DFT results

## bond-breaking step that turns adsorbed C₂H₅ into adsorbed CH₃CH plus hydrogen adatom on Al/Co-terminated CoAl(110)
rev-vdW-DF2 results
remark: this method missed its lab check
activation barrier from the adsorbed reactant: 0.26 eV

## SiH₂* → SiH* + H* on C49 TiSi₂(021) (Si-terminated, a < c < b setting)
optB88-vdW//rev-vdW-DF2 results
remark: the same calculation in rev-vdW-DF2 missed its lab check
activation barrier from the adsorbed reactant: 0.29 eV

## CH₃CO* dissociation to CH₂CO* + H* at the (211) surface of iridium
rev-vdW-DF2 results
remark: this method missed its lab check
activation barrier from the adsorbed reactant: 1.00 eV

## the reaction CH2C* → CH2* + C* on Al-terminated RuAl(100)
optB88-vdW//rev-vdW-DF2 results
remark: the same calculation in rev-vdW-DF2 missed its lab check
activation barrier from the adsorbed reactant: 1.62 eV

## HCOOH* dissociation to CHOH* + O* at the (101̄1) surface of ruthenium
RPBE//rev-vdW-DF2 results
activation barrier from the adsorbed reactant: 0.46 eV
energy of the transition state relative to the gas-phase reactant: 0.45 eV

## the reaction CH2CH* → CH2C* + H* on Si-terminated tetragonal MoSi2(112)
r²SCAN+rVV10//rev-vdW-DF2 results
remark: the same calculation in rev-vdW-DF2 missed its lab check; the surface itself rearranges
activation barrier from the adsorbed reactant: 1.08 eV

## elementary step Ta(NH₂)F(ad) → TaF(ad) + NH₂(ad) on ε-TaN(101̄1) terminated by N atoms
r²SCAN+rVV10//rev-vdW-DF2 results
remark: the same calculation in rev-vdW-DF2 missed its lab check
activation barrier from the adsorbed reactant: 0.70 eV

## the reaction C2H5* → CH3CH* + H* on Co/Si-terminated CoSi(100)
rev-vdW-DF2 results
remark: this method missed its lab check
activation barrier from the adsorbed reactant: 0.48 eV

## the reaction CH2CCH* → CH2C* + CH* on Cu(111)
optB88-vdW//rev-vdW-DF2 results
remark: the same calculation in rev-vdW-DF2 missed its lab check
activation barrier from the adsorbed reactant: 1.62 eV

## reaction Ti(NH2)(Cp)* → TiCp(NH)* + H* on N/Ti-terminated TiN(100)
rev-vdW-DF2 results
remark: this method missed its lab check
activation barrier from the adsorbed reactant: 1.06 eV

## dissociation of adsorbed SiCl₂F₂ into SiClF₂* and Cl* on Si-terminated CoSi₂(111)
RPBE//rev-vdW-DF2 results
remark: the reactant is unbound in this method, so this means little
activation barrier from the adsorbed reactant: 1.31 eV

## CH₃N* dissociation to CH₂N* + H* at the (111) surface of molybdenum
r²SCAN+rVV10//rev-vdW-DF2 results
remark: the same calculation in rev-vdW-DF2 missed its lab check
activation barrier from the adsorbed reactant: 0.46 eV